Simulation summary

Compound & Symmetry & System & Theory & Remark & Result \\
\hline
NiSi$_{2}$ & Fm$\bar{3}$m & isolated [110] wire in vacuum, 1.34 nm in diameter,, 41 atoms per unit cell, composition Ni$_{14}$Si$_{27}$ & PBEsol on rescaled r2SCAN geometries & - & N(E$_{F}$) 0.212 states/(eV atom) \\
CoAl & Pm$\bar{3}$m & random distribution of interstitial oxygen, N$_{defects}$/N$_{sites}$ = 2.8/100 & LDA on PBEsol geometries & the interstitials may not be on their most stable site & N(E$_{F}$) 0.40 states/(eV atom) \\
a-NiSi & - & liquid-quenched & PBEsol & a learned potential made the glass & DOS at the Fermi level 0.34 states/(eV atom); energy above the Pnma crystal 0.167 eV/atom \\
Rh & Fm$\bar{3}$m & isolated [100] wire in vacuum, 0.98 nm in diameter,, 21-atom repeat unit & RPBE on rescaled r2SCAN geometries & functionals differ widely on its moments & N(E$_{F}$) 1.73 states/(eV atom) \\
Mo & Im$\bar{3}$m & randomly distributed substitutional P on Mo sites, N$_{defects}$/N$_{sites}$ = 6.0/100 & LDA on PBEsol geometries & - & N(E$_{F}$) 0.61 states/(eV atom) \\
Ta & Im$\bar{3}$m & isolated [111] wire in vacuum, 0.75 nm in diameter,, 7-atom repeat unit & PBEsol on rescaled r2SCAN geometries & functionals differ widely on its moments & N(E$_{F}$) 1.52 states/(eV atom) \\
W & Im$\bar{3}$m & random distribution of interstitial boron, N$_{defects}$/N$_{sites}$ = 6.0/100 & r2SCAN on PBEsol geometries & - & N(E$_{F}$) 0.46 states/(eV atom) \\
RuAl & Pm$\bar{3}$m & free-standing (110) slab, 2.95 nm thick,, 14 layers of atoms, upper face decorated with ordered fluorine adatoms at an areal density of 7.9 nm⁻² & RPBE on rescaled r2SCAN geometries & functionals differ widely on its moments & DOS at E$_{F}$ per conductor atom 0.870 states/(eV atom) \\
Ti & P6$_{3}$/mmc & random distribution of interstitial oxygen, N$_{defects}$/N$_{sites}$ = 12.0/100 & r2SCAN on PBEsol geometries & - & N(E$_{F}$) 0.70 states/(eV atom) \\
a-TiSi & - & liquid-quenched & LDA on PBEsol geometries & a learned potential made the glass & DOS at the Fermi level 0.66 states/(eV atom); energy above the Pnma crystal 0.274 eV/atom \\
Cu & Fm$\bar{3}$m & free-standing (111) slab, 0.41 nm thick,, 2-layer slab & RPBE on rescaled r2SCAN geometries & - & N(E$_{F}$) 0.337 states/(eV atom) \\
Mo$_{2}$N & I4$_{1}$/amd & randomly distributed substitutional Si on Mo sites, 6.2 defects per 100 lattice sites, i.e. 9% of the Mo sublattice & LDA on PBEsol geometries & the perfect host distorts too; even the perfect host changes shape in PBEsol, so it may not keep this structure; a cell changed shape, which a film might not allow & N(E$_{F}$) 0.53 states/(eV atom) \\